{"compound": "LaCuSTe", "space_group": "R-3m", "method": "PET-OMat-S (machine-learned potential)", "remark": "without LO-TO splitting", "highest zone-center phonon frequency [cm-1]": 261}
{"compound": "orthorhombic MgBe3SeTe3", "space_group": "Amm2", "method": "MACE-MPA-0 (machine-learned potential)", "formation energy [eV/atom]": -0.5}